Computed values

Calculations on orthorhombic Hf$_2$Nb$_2$O$_9$ [Ima2] with r2SCAN+rVV10 yield a magnetic moment of 0.00 μB per atom. With r2SCAN+rVV10, we obtain for cubic Dy$_3$HgC [Pm-3m] (remark: 4f moments left out) a magnetic moment of 0.18 μB per atom. With PBE+U, we obtain for hexagonal Ba$_2$CrOsO$_6$ [P6$_3$mc] a magnetic moment of 0.00 μB per atom. Calculations on rhombohedral NaCuNiF$_6$ [R-3] with r2SCAN+rVV10 yield a magnetic moment of 0.00 μB per atom. Calculations on tetragonal CaPdF$_4$ [I4/mcm] with r2SCAN+rVV10 yield a magnetic moment of 0.00 μB per atom. Calculations on KYS2 [R-3m] with DFT-PBE yield a magnetic moment of 0.00 μB per atom. Calculations on cubic Ni$_3$PaS$_4$ [Pm-3n] with DFT-r2SCAN yield a magnetic moment of 0.00 μB per atom. Calculations on BaPdO2 [Cmcm] with DFT-HSE06 yield a magnetic moment of 0.00 μB per atom. With DFT-r2SCAN, we obtain for tetragonal BaPtBiF [P4/nmm] a magnetic moment of 0.00 μB per atom. Calculations on hexagonal Sc$_3$SnB$_4$ [P-6m2] with DFT-PBE yield a magnetic moment of 0.00 μB per atom. With DFT-r2SCAN, we obtain for cubic Ba$_2$GdPaO$_6$ [Fm-3m] (remark: the magnetic order is undecided) a magnetic moment of 0.70 μB per atom. Calculations on orthorhombic RbMnFeSe$_3$ [Ama2] with r2SCAN+rVV10 yield a magnetic moment of 0.00 μB per atom.